DFT results

Crystal, Space group, Theory, Remark, top zone-centre optical mode [cm⁻¹]
FHoMoO₄, P2₁/c, r2SCAN, without LO-TO splitting, 996